First-principles data

We ran WC on aluminum replacing nickel (AlNi) (14-fold site) in dinickel germanide (Ni₂Ge) [No. 194] (4.17% Al doping) and found that its N(E) within ~0.4 eV of E_F is 0.548 states/eV per atom. We ran MGGAC on neutral antisite titanium on the manganese sublattice (TiMn) in TiMnAgS₄ [No. 74] (28-atom host supercell) and found that its N(E) within ~0.4 eV of E_F is 0.351 states/eV per atom, its spin polarisation near the Fermi level is 8.93 %, its total magnetic moment per cell is 4.673 μB and its highest spin moment of any atom is 3.967 μB. We ran r2SCAN on Ga₉ScY₂ [No. 123] and found that its N(E) within ~0.4 eV of E_F is 0.351 states/eV per atom. When neutral antisite selenium on the tin sublattice (SeSn) in a sheet of Sn₂TaSe₆ (27-atom host supercell) is calculated with HSE06, the N(E) within ~0.4 eV of E_F is 0.210 states/eV per atom. When a neutral zinc monovacancy (VZn) (site 3 of 3) in Zn₅Pd₄Sr₂ [No. 69] (33-atom host supercell) is calculated with HSE06, the N(E) within ~0.4 eV of E_F is 0.263 states/eV per atom. We ran TM on CuTlF₃ [No. 140] and found that its N(E) within ~0.4 eV of E_F is 0.277 states/eV per atom. When neutral antisite ruthenium on the gallium sublattice (RuGa) in GaPdRuZr [No. 119] (32-atom host supercell) is calculated with r2SCAN, the N(E) within ~0.4 eV of E_F is 0.393 states/eV per atom. We ran PBEsol on a neutral Y vacancy in Mg2YPd4Sn [R-3m] (32-atom cell) and found that its N(E) within ~0.4 eV of E_F is 0.385 states/eV per atom. We ran WC on nickel disilicide (NiSi₂) [No. 139] (at a (001) biaxial strain of -0.75%) and found that its N(E) within ~0.4 eV of E_F is 0.287 states/eV per atom. We ran HSE06 on S substituting for Sb in GaAl3N2Sb2 [Cmm2] (1 in 8) and found that its N(E) within ~0.4 eV of E_F is 0.154 states/eV per atom. When platinum replacing nickel (PtNi) (site 1 of 3) in AuNi₃Zr₈ [No. 21] (site fraction 1/9) is calculated with OFR2, the N(E) within ~0.4 eV of E_F is 1.204 states/eV per atom. We ran HSE12s on a neutral manganese monovacancy (VMn) in Rh₂MnTi₃ [No. 123] (24-atom host supercell) and found that its N(E) within ~0.4 eV of E_F is 0.519 states/eV per atom. When NbTa₂TiC₄ [No. 160] is calculated with r2SCAN, the N(E) within ~0.4 eV of E_F is 0.306 states/eV per atom. We ran PBEsol on As substituting for P in LiEuPSe4 [Ama2] (16.7% As) and found that its N(E) within ~0.4 eV of E_F is 1.299 states/eV per atom, its spin polarisation near the Fermi level is 94.87 %, its total magnetic moment per cell is 41.2 μB and its highest spin moment of any atom is 6.759 μB. We ran r2SCAN on nitrogen replacing carbon (NC) in AgRuY₂C [No. 123] (site fraction 1/6) and found that its N(E) within ~0.4 eV of E_F is 0.409 states/eV per atom. We ran vdW-DF3-opt1 on Nb₅ZrN₆ [No. 155] and found that its N(E) within ~0.4 eV of E_F is 0.299 states/eV per atom.